an isolated pair of neutral O and K atoms, lowest electronic state found, relative to the separate atoms; scalar-relativistic MP2 (remark: not checked against measurements); interaction energy (0.35 Å apart) 998.1 eV; interaction energy (0.4 Å apart) 726.8 eV; interaction energy (0.45 Å apart) 547.3 eV; interaction energy (0.5 Å apart) 418.0 eV; interaction energy (0.6 Å apart) 237.6 eV; interaction energy (0.7 Å apart) 132.6 eV
4H-SiC, complex of a F dopant on a C site and the Si vacancy (FC–VSi), 4H polytype, charge 0, spin 1/2, on the hexagonal site of C and the quasi-cubic site of Si, about C1 symmetry, nucleus: C with 3 Si at 1.83 Å, with the most spin; HSE06; isotropic ¹³C hyperfine coupling a 114 MHz; axial ¹³C hyperfine coupling b (A∥ = a + 2b) 54.3 MHz; net spin on the atom (in its Voronoi cell) 0.625 electrons; net s spin on the atom (in its PAW sphere) 0.026 electrons; net p spin on the atom (in its PAW sphere) 0.309 electrons
α-cristobalite SiO<sub>2</sub>(101) with single silanols (one OH per surface Si) at 4.9 per nm², reaction O-Ru(EtCp)* + O3 → O-Ru(EtCpO3)* (oxidant's insertion; following O-H* + Ru(EtCp)(dmpd) → O-Ru(EtCp)* + Hdmpd; the grafted Ru is bonded to one O and one OH of the surface; dmpd = 2,4-dimethylpentadienyl), slab model with a 1.63 nm² lateral cell; r2SCAN+rVV10 (remark: its electronic state is in doubt); zero-point correction to the transition-state energy (relative to the separated reactants) 0.03 eV
reaction Ru(EtCp)2* → Ru(cyclo[C(CHCH3)CHCHCHCH])(EtCp)* + H* on Ru(0001) precovered with 10.1 H per nm², slab area 1.59 × 10⁻¹⁴ cm² per cell; RPBE//rev-vdW-DF2 (remark: the search may have missed a lower arrangement of the layer; the reactant is unbound in this method, so this means little); activation barrier from the adsorbed reactant 0.83 eV
ZnGaInO<sub>4</sub> (space group P2/m, No. 10), complex of a Si dopant on a Ga site and a Zn-on-Ga antisite (SiGa–ZnGa), Ga and Zn ordered in rows, charge 0, C1 symmetry, local vibrational mode: the highest of 4; r²SCAN (remark: its lab check passed, but had no case like this); harmonic wavenumber 912 cm-1; harmonic wavenumber (³⁰Si in place of ²⁸Si at the defect's Si) 899 cm-1; harmonic wavenumber (¹⁸O in place of ¹⁶O at an O 1.63 Å from the defect's Si) 897 cm-1
gaseous MnO2F⁻, quartet, anion of: fluorodioxomanganese; B2GP-PLYP-D3(BJ)//ωB97X-D3(BJ) (remark: a ground state's spin is unsure; spin-contaminated); electronic energy of the doublet relative to the quartet -0.70 eV
non-crystalline In–Ga–Zn oxide with [In]:[Ga]:[Zn] = 2:1:3, O atom (bonded to 2 In and 2 Zn; 3.00 Å from the defect) at an O vacancy (charge +2; the missing O was bonded to 1 In, 1 Ga and 2 Zn; nearest metals Zn at 2.1 Å, Zn at 2.1 Å, In at 2.4 Å, Ga at 2.6 Å and In at 3.0 Å); HSE06 on r2SCAN geometries (remark: such values missed their lab check; a learned potential made the glass); quadrupole coupling C_Q of ¹⁷O 2.95 MHz
the reaction CH2CH* → CH2C* + H* on Ir(111); harmonic transition-state theory on r2SCAN+rVV10//rev-vdW-DF2 (remark: the same calculation in rev-vdW-DF2 missed its lab check on barriers); log10 of the forward rate constant in s⁻¹ (200 °C) 13.0; log10 of the forward rate constant in s⁻¹ (300 °C) 13.1; log10 of the forward rate constant in s⁻¹ (400 °C) 13.1; log10 of the backward rate constant in s⁻¹ (300 °C, per site at unit coverages) 6.8